Computed values

GGA-PBEsol gives antipolar orthorhombic (Pbca) HfO$_2$ doped with 6.25 cat.% In, charge-compensated by oxygen vacancies on 1.56% of the O sites (clamped to the polar phase's (111) plane at +2% biaxial strain, in its own lowest orientation, one quasi-random Hf30In2O63 cell) (remark: not checked against measurements) a shortest edge of the pseudocubic cell of 5.062 Å, a middle edge of the pseudocubic cell of 5.082 Å and a longest edge of the pseudocubic cell of 5.266 Å.

GGA-PBEsol gives tetragonal (P42/nmc) Hf0.5Zr0.5O2 with Ge on 3.12% of the cation sites and Ce on 3.12% of the cation sites (stress-free, one quasi-random Hf15Zr15GeCeO64 cell) (remark: not checked against measurements) a shortest edge of the pseudocubic cell of 5.063 Å, a middle edge of the pseudocubic cell of 5.069 Å and a longest edge of the pseudocubic cell of 5.175 Å.